gas-phase oxidative addition Ir(C2H4)(acac) + CH4 -> IrH(C2H4)(acac)(CH3) (acac = acetylacetonate), acac: acetylacetonate | ωB97X-D3(BJ) | Hirshfeld charge of Ir in the first reactant 0.18 e | C–H bond length (reacting bond, second reactant) 1.10 angstrom | MBO(C–H) for the reacting bond in the second reactant 1.00 | C Hirshfeld charge (reactant 2) -0.17 e
the gas-phase oxidative addition IrH(PF3)3 + CH3OH → IrH2(CH3O)(PF3)3 | ωB97X-D3(BJ) | Hirshfeld charge of Ir in the first reactant -0.23 e | O–H bond length (reacting bond, second reactant) 0.96 angstrom | MBO(O–H) for the reacting bond in the second reactant 0.98 | O Hirshfeld charge (reactant 2) -0.26 e